First-principles data

At the r2SCAN+rVV10 level, a film of cubic YbHg (110) on hexagonal Mg (10-11) shows a work of separation of 1.66 J/m², a shortest distance across of 2.91 Å and a contact potential of -0.447 eV.